With DFT-r2SCAN, we obtain for carbon at the Σ5 (310)[001] symmetric tilt grain boundary in bcc tantalum (most stable interstitial site, solute coverage of 1 atom per 1.04 nm²) (remark: this method missed its lab check) a solute segregation energy, referenced to an interstitial site in bulk Ta (negative values favour segregation) of -0.88 eV.